Computed values

Ca6NiN5 in P63/mcm
functional: r²SCAN and HSE06
highest polar longitudinal frequency: 695 cm-1

yttrium dititanate in C2/m, holes
functional: HSE06 + spin-orbit coupling
highest power factor over relaxation time (300 K): 14 ×10¹⁰ W/(m K² s)
highest power factor over relaxation time (600 K): 26 ×10¹⁰ W/(m K² s)
highest power factor over relaxation time (900 K): 31 ×10¹⁰ W/(m K² s)

RuAsP in P2/m
functional: DFT (r2SCAN)
mean phonon frequency (Ru): 216 cm-1
mean phonon frequency (As): 226 cm-1
mean phonon frequency (P): 318 cm-1

HoAgTe2 in P-421m, mobile electrons
functional: r²SCAN + spin-orbit coupling
remark: The undoped crystal's own electrons and holes change the coefficient by 10 μV/K or more up to 10¹⁸ per cm³ at 900 K, and the second set's often at heavier doping and lower temperature too. Those values hang on the gap, and on giving electrons and holes the same relaxation time. r2SCAN usually makes a gap too narrow. In the DFT code and without spin-orbit coupling, HSE06 gives these bands a gap of 1.42 eV
Seebeck coefficient at 600 K (doping 1e+18 per cm³): -597 μV/K
Seebeck coefficient at 600 K (doping 1e+19 per cm³): -401 μV/K
Seebeck coefficient at 600 K (doping 1e+20 per cm³): -221 μV/K
Seebeck coefficient at 600 K (doping 1e+21 per cm³): -93 μV/K